DFT results

diamond cubic Si, N$_{\mathrm{Si}}$-S$_{\mathrm{Si}}$ associate, charge 0, C3v symmetry, atom: the defect's S, with 3 Si as neighbours
functional: r2SCAN
highest single-atom vibrational wavenumber with all other atoms frozen: 265 1/cm
single-atom vibrational frequency along the axis of intermediate stiffness with all other atoms frozen: 262 1/cm
Einstein wavenumber along the softest principal axis (all other atoms fixed): 208 1/cm

zincblende AlAs [F$\bar{4}$3m], H$_{\mathrm{i}}$ center, charge +1, Cs but nearly C3v symmetry, atom: the defect's H, with 1 As and 1 Al as neighbours
functional: r2SCAN
highest single-atom vibrational wavenumber with all other atoms frozen: 2130 1/cm
single-atom vibrational frequency along the axis of intermediate stiffness with all other atoms frozen: 284 1/cm
Einstein wavenumber along the softest principal axis (all other atoms fixed): 277 1/cm

zincblende SiGe, C$_{\mathrm{i}}$ center, an ordered alloy, charge -1, Cs symmetry, atom: the defect's C, with 2 Si and 1 Ge as neighbours
functional: r2SCAN
highest single-atom vibrational wavenumber with all other atoms frozen: 940 1/cm
single-atom vibrational frequency along the axis of intermediate stiffness with all other atoms frozen: 684 1/cm
Einstein wavenumber along the softest principal axis (all other atoms fixed): 172 1/cm

quartz (SiO$_{2}$) [P3$_{2}$21], Al$_{\mathrm{Si}}$-Na$_{\mathrm{i}}$ associate, charge 0, C1 symmetry, atom: the defect's Al, with 4 O as neighbours
functional: PBEsol at r2SCAN's lattice
highest single-atom vibrational wavenumber with all other atoms frozen: 611 1/cm

wurtzite AlN [P6$_{3}$mc], O$_{\mathrm{N}}$-H$_{\mathrm{i}}$ associate, charge 0, Cs symmetry, atom: the defect's H, with 3 Al as neighbours
functional: r2SCAN
highest single-atom vibrational wavenumber with all other atoms frozen: 1931 1/cm
single-atom vibrational frequency along the axis of intermediate stiffness with all other atoms frozen: 1501 1/cm
Einstein wavenumber along the softest principal axis (all other atoms fixed): 1261 1/cm

m-HfO$_{2}$, Si$_{\mathrm{Hf}}$ center, charge -1, C1 symmetry, atom: the defect's Si, with 3 O as neighbours
functional: r2SCAN
highest single-atom vibrational wavenumber with all other atoms frozen: 567 1/cm
single-atom vibrational frequency along the axis of intermediate stiffness with all other atoms frozen: 493 1/cm
Einstein wavenumber along the softest principal axis (all other atoms fixed): 445 1/cm

beta-Si$_{3}$N$_{4}$, Hf$_{\mathrm{Si}}$-P$_{\mathrm{Si}}$ associate, charge -1, C1 but nearly Cs symmetry, atom: the defect's P, with 3 N and 2 Si as neighbours
functional: r2SCAN
remark: the structure may be metastable in r2SCAN
highest single-atom vibrational wavenumber with all other atoms frozen: 639 1/cm
single-atom vibrational frequency along the axis of intermediate stiffness with all other atoms frozen: 537 1/cm
Einstein wavenumber along the softest principal axis (all other atoms fixed): 426 1/cm

hexagonal GaN, Be$_{\mathrm{Ga}}$-O$_{\mathrm{N}}$ associate, charge 0, C3v symmetry, atom: the defect's Be, with 3 N as neighbours
functional: r2SCAN
highest single-atom vibrational wavenumber with all other atoms frozen: 637 1/cm
single-atom vibrational frequency along the axis of intermediate stiffness with all other atoms frozen: 630 1/cm
Einstein wavenumber along the softest principal axis (all other atoms fixed): 415 1/cm

4H-SiC [P63mc], Al on Si's site next to interstitial F, 4H polytype, charge 0, Cs symmetry, atom: the defect's F, with 1 C and 1 Al as neighbours
functional: r2SCAN
highest single-atom vibrational wavenumber with all other atoms frozen: 789 1/cm
single-atom vibrational frequency along the axis of intermediate stiffness with all other atoms frozen: 265 1/cm
Einstein wavenumber along the softest principal axis (all other atoms fixed): 143 1/cm

anatase TiO2 [I41/amd], Al on Ti's site next to interstitial H, charge 0, C1 symmetry, atom: the defect's Al, with 6 O and 1 H as neighbours
functional: r2SCAN
highest single-atom vibrational wavenumber with all other atoms frozen: 439 1/cm
single-atom vibrational frequency along the axis of intermediate stiffness with all other atoms frozen: 421 1/cm
Einstein wavenumber along the softest principal axis (all other atoms fixed): 399 1/cm

2H-MoS$_{2}$, C$_{\mathrm{S}}$-Ti$_{\mathrm{Mo}}$ associate, 2H polytype, at the measured lattice, charge -1, Cs symmetry, atom: the defect's C, with 2 Mo, 1 Ti and 1 S as neighbours
functional: r2SCAN
highest single-atom vibrational wavenumber with all other atoms frozen: 614 1/cm
single-atom vibrational frequency along the axis of intermediate stiffness with all other atoms frozen: 597 1/cm
Einstein wavenumber along the softest principal axis (all other atoms fixed): 426 1/cm

InGaZnO$_{4}$ [P2/m], Mg$_{\mathrm{Zn}}$-O$_{\mathrm{i}}$ associate, Ga and Zn ordered in rows, charge +2, C1 symmetry, atom: the defect's Mg, with 6 O as neighbours
functional: r2SCAN
highest single-atom vibrational wavenumber with all other atoms frozen: 470 1/cm
single-atom vibrational frequency along the axis of intermediate stiffness with all other atoms frozen: 437 1/cm
Einstein wavenumber along the softest principal axis (all other atoms fixed): 363 1/cm

β-Ga$_{2}$O$_{3}$ [C2/m], Be$_{\mathrm{Ga}}$-C$_{\mathrm{O}}$ associate, charge +3, at a 6-fold site of Ga and a 4-fold site of O, C1 but nearly Cs symmetry, atom: the defect's Be, with 4 O and 2 Ga as neighbours
functional: r2SCAN
highest single-atom vibrational wavenumber with all other atoms frozen: 787 1/cm
single-atom vibrational frequency along the axis of intermediate stiffness with all other atoms frozen: 624 1/cm
Einstein wavenumber along the softest principal axis (all other atoms fixed): 488 1/cm

corundum (Al$_{2}$O$_{3}$), V$_{\mathrm{O}}$-H$_{\mathrm{i}}$ associate, charge -1, C1 symmetry, atom: the defect's H, with 2 Al as neighbours
functional: r2SCAN
highest single-atom vibrational wavenumber with all other atoms frozen: 2217 1/cm
single-atom vibrational frequency along the axis of intermediate stiffness with all other atoms frozen: 1214 1/cm
Einstein wavenumber along the softest principal axis (all other atoms fixed): 885 1/cm

Si2N2O [Cmc21], P on Si's site, charge +1, C1 symmetry, atom: the defect's P, with 1 O and 3 N as neighbours
functional: r2SCAN
highest single-atom vibrational wavenumber with all other atoms frozen: 683 1/cm
single-atom vibrational frequency along the axis of intermediate stiffness with all other atoms frozen: 659 1/cm
Einstein wavenumber along the softest principal axis (all other atoms fixed): 650 1/cm

m-ZrO$_{2}$, H$_{\mathrm{i}}$-O$_{\mathrm{i}}$ associate, charge -1, C1 symmetry, atom: the defect's O, with 1 H, 3 Zr and 6 O as neighbours
functional: r2SCAN
highest single-atom vibrational wavenumber with all other atoms frozen: 969 1/cm
single-atom vibrational frequency along the axis of intermediate stiffness with all other atoms frozen: 563 1/cm
Einstein wavenumber along the softest principal axis (all other atoms fixed): 419 1/cm

ZnTe [F-43m], N on Te's site next to interstitial H, charge 0, C3v symmetry, atom: the defect's N, with 1 H and 3 Zn as neighbours
functional: r2SCAN
highest single-atom vibrational wavenumber with all other atoms frozen: 915 1/cm
single-atom vibrational frequency along the axis of intermediate stiffness with all other atoms frozen: 508 1/cm
Einstein wavenumber along the softest principal axis (all other atoms fixed): 507 1/cm

hafnon (HfSiO$_{4}$), F$_{\mathrm{O}}$-V$_{\mathrm{O}}$ associate, charge -2, Cs symmetry, atom: the defect's F, with 2 Hf, 1 O and 1 Si as neighbours
functional: r2SCAN
highest single-atom vibrational wavenumber with all other atoms frozen: 439 1/cm
single-atom vibrational frequency along the axis of intermediate stiffness with all other atoms frozen: 346 1/cm
Einstein wavenumber along the softest principal axis (all other atoms fixed): 186 1/cm